DFT results

Calculations on C$_{12}$H$_{19}$Cl$_3$O$_2$ (space group P2$_1$, No. 4) with r2SCAN+rVV10 yield a hull distance of 145 meV/atom, a cohesive energy of 4.34 eV/atom and a ρ$_{calc}$ of 1.46 g/cm^3.
Calculations on LiMnO(AsO4) (space group P-1) with r2SCAN+U yield a hull distance of 30 meV/atom and a ρ$_{calc}$ of 4.35 g/cm^3.